Calculated properties

When Si2BAs in I-42d is calculated with an optimally tuned hybrid (PBE-based, with a spin-orbit correction), the calculated difference between the minimum direct gap and the fundamental gap with the optimally tuned hybrid functional is 0.00 eV. When layered perovskite Rb2MgF4 is calculated with r2SCAN meta-GGA, the magnetic moment per atom is 0.00 μB/atom. When a Ni6Si2B(11-21) slab in P-62m is calculated with RPBE (remark: on the NiB side of (11−21), S next to Ni, H to B and Ni), the dissociative chemisorption energy of H2S with fragments on neighbouring sites at the RPBE level is -1.44 eV. When CsAgSn3 in I4mm is calculated with r2SCAN meta-GGA, the V/N is 30.8 A^3/atom. We ran the study of a defect (r2SCAN, against HSE06's band edges) on a Cu interstitial defect in Zr2ON2 in C2/m and found that its defect formation energy for a midgap Fermi level, minimized over the allowed atomic chemical potentials is 1.97 eV and its interstitial formation energy at mid-gap (elemental reference) is 1.97 eV. When V5S4 in I4/m is calculated with DFT-LDA, the shear modulus G is 94 GPa and the Young's modulus (Y) is 237 GPa. We ran r2SCAN+U on a neutral O monovacancy in Mn3WO6 in R3 and found that its vacancy-induced Δμ_tot is 0.00 μB. We ran r2SCAN+rVV10 on KOs2O6 in P-1 and found that its ρ is 7.85 g cm⁻³, its formation energy with respect to competing phases is -36 meV per atom, its E_coh is 5.28 eV/atom and its DOS at the Fermi level is 0.27 per eV per atom. When Ca8Ge7SiO24 in P-1 is calculated with r2SCANh, the V/N is 10.1 A^3/atom. When the (10-11) surface of HgInAsSe in R3m is calculated with r2SCAN+rVV10, the E_surf is 0.59 J/m2. When Zn2GaO2N in Cmc21 is calculated with derived from HSE06, and from the study of doping limits (r2SCAN, against HSE06's band edges), the energy span from the hole-doping limit to the electron-doping limit is 1.07 eV. We ran r2SCAN meta-GGA on a Sc5S2(100) slab in C2/c and found that its molecular H2 adsorption energy (DFT, r2SCAN) is -0.14 eV.